Simulation summary

1. C substituting for Si at the coincidence interface of B20 CoSi(001) with Ta-terminated WC-type TaN(0001), energetically preferred site, 1.54 nm² of interface per solute atom, 8:21 surface cells matched at 0°, mismatch strain of -0.5% and -1.5% taken up by TaN: DFT (r2SCAN) (remark: an idealized interface, with no sites tried inside the TaN; r2SCAN probably overstates its magnetism; may not be fully relaxed; the host has moments that may be an artifact; the interface was relaxed in a higher electronic state) r<sub>min</sub>(C–Si) measured from the solute 1.96 Å, r<sub>min</sub>(C–Co) measured from the solute 2.01 Å, r<sub>min</sub>(C–Ta) measured from the solute 2.14 Å, q<sub>Bader</sub> of the C solute -1.73 e, V<sub>Voronoi</sub> of the C solute 10.1 Å3